Computed values

Q: What does vdW-DF give for Ge4S3Se (space group Cm) (remark: doubtful: it includes the strain energy of another functional's geometry)?
A: The ΔE_mix vs. P3m1 GeS and P3m1 GeSe is 3.675 meV/atom.